2% compressively strained Ag(100)–NiO–MgO–NiO stack by VASP (PBE+U) → work function Φ 3.58 eV, E_order 72.1 meV, W_sep 0.422 J/m²